Calculations on La3Pt6Zn2 [Im-3m, #229] with r2SCAN meta-GGA yield a density of electronic states at ε_F of 0.49 per eV per atom.